Calculated properties

formula; system; method; remark; result
amorphous multicomponent oxide with In, Ga and Zn cations in a mole ratio of 5:1:6; Zn atom (bonded to 4 O at 1.91 to 2.22 Å), quenched sample no. 1, free of defects; r2SCAN meta-GGA; "such values missed their lab check; a learned potential made the glass"; "electric quadrupole interaction constant C_Q(⁶⁷Zn) 27.2 MHz; EFG tensor asymmetry 0.19"
amorphous multicomponent oxide with In, Ga and Zn cations in a mole ratio of 1:3:2; "Zn atom (bonded to 4 O; 3.69 Å from the defect) at an O vacancy (charge 0; the missing O was bonded to 1 Ga and 3 Zn; nearest metals Zn at 1.4 Å, Ga at 1.6 Å, Zn at 2.0 Å, Zn at 2.0 Å and Ga at 3.1 Å)"; r2SCAN meta-GGA; "such values missed their lab check; a learned potential made the glass"; "electric quadrupole interaction constant C_Q(⁶⁷Zn) -19.3 MHz; EFG tensor asymmetry 0.30"
amorphous multicomponent oxide with In, Ga and Zn cations in a mole ratio of 3:1:1; Zn atom (bonded to 4 O at 1.97 to 2.05 Å), quenched sample no. 3, free of defects; r²SCAN with semicore states; "such values missed their lab check; a learned potential made the glass"; electric quadrupole interaction constant C_Q(⁶⁷Zn) -10.8 MHz
amorphous multicomponent oxide with In, Ga and Zn cations in a mole ratio of 2:1:3; "Zn atom (with a share of the trapped electrons; neighbours O at 1.93, 2.03 and 2.17 Å; nearest metal Zn at 2.41 Å; 2.7 Å from the defect) at interstitial H (charge -1; as a hydroxyl; nearest metals Zn at 2.3 Å, Zn at 2.4 Å, Zn at 2.5 Å, In at 2.5 Å and Zn at 2.7 Å)"; r2SCAN meta-GGA; "such values missed their lab check; a learned potential made the glass; it may ionize in a larger cell; metals trap two of the electrons, and in HSE06 such forms are almost never as stable as charge +1; includes a lasting rearrangement of the glass"; "electric quadrupole interaction constant C_Q(⁶⁷Zn) 23.9 MHz; EFG tensor asymmetry 0.37"
amorphous multicomponent oxide with In, Ga and Zn cations in a mole ratio of 1:1:2; "Zn atom (bonded to 4 O; 3.56 Å from the defect) at an O vacancy (charge +2; the missing O was bonded to 1 Ga and 2 Zn; nearest metals Zn at 2.4 Å, Zn at 2.5 Å, Ga at 3.0 Å, Zn at 3.6 Å and Zn at 3.6 Å)"; HSE06 on r²SCAN geometries; "such values missed their lab check; a learned potential made the glass"; electric quadrupole interaction constant C_Q(⁶⁷Zn) 25.4 MHz
amorphous multicomponent oxide with In, Ga and Zn cations in a mole ratio of 1:3:6; "Zn atom (neighbours O at 1.85, 1.89 and 1.95 Å; nearest metal Zn at 2.57 Å; 2.62 Å from the defect) at an O vacancy (charge +2; the missing O was bonded to 1 Ga and 3 Zn; nearest metals Zn at 2.1 Å, Ga at 2.3 Å, Zn at 2.5 Å, Zn at 2.6 Å and Zn at 3.1 Å)"; r2SCAN meta-GGA; "such values missed their lab check; a learned potential made the glass; includes a lasting rearrangement of the glass"; "electric quadrupole interaction constant C_Q(⁶⁷Zn) 48.1 MHz; EFG tensor asymmetry 0.50"
InGaZnO4 (amorphous, low density, 5.24 g/cm³); "Zn atom (neighbours O at 1.89, 1.92, 2.05 and 2.08 Å; nearest metal In at 2.92 Å; 2.36 Å from the defect) at interstitial H (charge +1; as a hydroxyl; nearest metals Zn at 2.4 Å, In at 2.5 Å, In at 2.7 Å, In at 2.7 Å and Zn at 3.6 Å)"; r2SCAN meta-GGA; "such values missed their lab check; a learned potential made the glass"; "electric quadrupole interaction constant C_Q(⁶⁷Zn) 21.4 MHz; EFG tensor asymmetry 0.85"
amorphous In-Zn-O with In:Zn = 1:5; "Zn atom (bonded to 5 O; 3.56 Å from the defect) at an O vacancy holding one H (charge -1; as H on metal; the missing O was bonded to 4 Zn; nearest metals Zn at 1.8 Å, Zn at 1.9 Å, Zn at 2.4 Å, Zn at 2.6 Å and Zn at 3.2 Å)"; HSE06 on r²SCAN geometries; "such values missed their lab check; a learned potential made the glass; it may ionize in a larger cell; metals trap two of the electrons, and in HSE06 such forms are almost never as stable as charge +1"; electric quadrupole interaction constant C_Q(⁶⁷Zn) 20.0 MHz
amorphous In-Zn oxide (In:Zn = 1:3); Zn atom (bonded to 4 O at 1.85 to 2.06 Å), defect-free, quenched sample 4; r²SCAN with semicore states; "such values missed their lab check; a learned potential made the glass"; electric quadrupole interaction constant C_Q(⁶⁷Zn) -32.9 MHz
amorphous Ga-Zn-O with Ga:Zn = 1:1; "Zn atom (bonded to 4 O; to 5 O without the defect; 2.17 Å from the defect) at an O vacancy (charge +2; the missing O was bonded to 2 Ga and 1 Zn; nearest metals Ga at 1.9 Å, Ga at 2.0 Å, Zn at 2.2 Å, Zn at 3.1 Å and Ga at 3.2 Å)"; HSE06 on r²SCAN geometries; "such values missed their lab check; a learned potential made the glass"; electric quadrupole interaction constant C_Q(⁶⁷Zn) 24.7 MHz
amorphous multicomponent oxide with In, Ga and Zn cations in a mole ratio of 2:1:2; Zn atom (bonded to 4 O at 1.94 to 2.09 Å), quenched sample no. 1, free of defects; HSE06 on r²SCAN geometries; "such values missed their lab check; a learned potential made the glass"; electric quadrupole interaction constant C_Q(⁶⁷Zn) 23.4 MHz
amorphous In-Ga-Zn oxide (In:Ga:Zn = 2:1:1); "Zn atom (bonded to 5 O; 3.24 Å from the defect) at an O vacancy (charge +2; the missing O was bonded to 2 In and 2 Ga; nearest metals In at 2.2 Å, In at 2.5 Å, Ga at 2.5 Å, Ga at 2.6 Å and In at 3.0 Å)"; r2SCAN meta-GGA; "such values missed their lab check; a learned potential made the glass; includes a lasting rearrangement of the glass"; "electric quadrupole interaction constant C_Q(⁶⁷Zn) 19.6 MHz; EFG tensor asymmetry 0.19"